{"compound": "hydroxylated α-cristobalite SiO2(101) (single silanols, 4.9 OH/nm²)", "system": "band of the bend of NH bonded to Mo and N (mixed with the rock of NH2 bonded to N; the higher in wavenumber of 2 such; one mode per cell) at the reacting site after the step O-MoCl4* + N2H4 → O-MoCl3(NHNH2)* + HCl (earlier: MoCl5 binds at O-H and loses Cl as HCl), cell area 1.6 nm²", "method": "r²SCAN+rVV10", "remark": "not checked against measurements; the product may have lower forms", "I_IR per cell (E ⊥ surface) [km/mol]": 0.0}